Computed values

transition-state theory on ωB97M-V//r2SCAN+rVV10 run on amorphous SiO2 with 4.1 OH per nm², reaction O-[C3H9Si]* + CoCp(CO)2 → O-Co(CO)2* + [C3H9Si]C5H5 (CoCp(CO)2 = dicarbonyl(cyclopentadienyl)cobalt) at a full inhibitor layer of (dimethylamino)trimethylsilane (bound by SiMe3(NMe2) + H* → SiC3H9* + C2H7N; 2.8 per nm²), less one molecule per cell,, 1.45 nm² cell, gas at 10 Pa (remark: not checked against measurements; from a constrained structure, not a true saddle; one patch of a glass that a learned potential made; the slab has a lower form; with estimated vibrations) finished: log10 of the rate constant from the adsorbed state in s⁻¹ at 250 °C = -26.7